Calculated properties

compound & symmetry & system & method & result \\
\hline
trigonal Y4Bi2Se3 & P-3m1 & - & PBE & net magnetic moment μ 0.0 μB/atom \\
orthorhombic LiSbO3 & Pnna & element: Li, temperature: 800, vacancies: 2 & PET-MAD, by classical dynamics & log10 partial ionic conductivity of lithium at 800 K with 2% of Li sites unoccupied (MD with a universal ML force field, value or upper bound) -1.59 S/cm; activation energy for Li diffusion with 2% Li vacancies from MD with a universal potential 0.31 eV \\